Computed values

HISS run on monoclinic HfO2 (P21/c), Au on Hf's site, net spin 0 μB at charge +1 and 1 μB at charge 0, in a metastable form at charge 0 (remark: one charge is never the lowest (negative U); the host also self-traps holes; such values missed their lab check) finished: photon energy of vertical emission on hole capture at charge 0, if radiative = 0.71 eV, E_abs for hole photoemission to the valence band from q = +1 (vertical) = 3.59 eV